Calculated properties

With r2SCAN+rVV10, we obtain for ZrHfS4 [No. 74] an atomic volume of 23.0 Å^3/atom.